Computed values

An O atom (bonded to 2 Si at 1.60 Å with an angle of 148°; 3.4 Å from the defect's centre; 6.6 Å into the amorphous SiO2 from the interface) at a Si dangling bond (backed by three O) (charge 0; spin moment 1 μB; 3.3 Å into the amorphous SiO2 from the interface) in a stack of model 4 of the SiO2/Si(001) interface was studied in PBEsol ΔSCF on HSE06 geometries (remark: atoms' shifts narrowly missed their lab check; one small model of the interface), where its initial-state O 1s binding energy shift relative to the same atom in the defect-free structure equals 0.02 eV and its final-state component of the O 1s CLS vs. the same atom in the defect-free cell equals -0.02 eV.

Within PBEsol ΔSCF on HSE06 geometries, an O atom (bonded to 3 Al at 1.78 to 1.93 Å; 3.0 Å from the defect's centre; 5.3 Å into the amorphous Al2O3 from the interface at the Ga face (0001) of Al0.25Ga0.75N) at an O vacancy (charge +1; spin moment 1 μB; 4.8 Å into the amorphous Al2O3 from the interface at the Ga face (0001) of Al0.25Ga0.75N) in a stack of Al2O3 on (0001)-oriented Al0.25Ga0.75N (remark: atoms' shifts narrowly missed their lab check; one small model of the interface; the glass has partly ordered; atoms move off their sites) is found to have an initial-state O 1s binding energy shift relative to the same atom in the defect-free structure of 0.32 eV and a final-state component of the O 1s CLS vs. the same atom in the defect-free cell of -0.12 eV.

Within PBEsol ΔSCF on HSE06 geometries, an O atom (bonded to 1 Si at 1.71 Å and 2 Hf at 2.08 to 2.12 Å; 2.0 Å from the defect's centre; 0.1 Å into the monoclinic HfO2 from the interface) at an O vacancy (charge -1; spin moment 1 μB; 0.2 Å into the monoclinic HfO2 from the interface) in a stack of m-HfO2(001)/a-SiO2 heterostructure (remark: atoms' shifts narrowly missed their lab check; one small model of the interface) is found to have an O 1s binding energy shift due to initial-state effects, taking as reference the mean line inside the defect-free monoclinic HfO2 layer of -0.43 eV and a screening part of the O 1s XPS chemical shift, measured from the mean line position within the monoclinic HfO2 with the defect absent of 0.31 eV.

An O atom (in C2H6InO3; bonded to 2 O) of the adsorbed product of the step O-InMe2* + O3 → O-InMe(CH2-OOOH)* (earlier: InMe3 binds at O-H and loses Me as CH4) on α-cristobalite SiO2(101) with 4.9 Q³ silanols/nm² (θ = 0.61 nm⁻²) was studied in r²SCAN ΔSCF on r²SCAN+rVV10 geometries (remark: its lab check passed, but had no case like this; the product may have lower forms), where its initial-state part of BE(O 1s) − BE(substrate O 1s) equals 3.08 eV.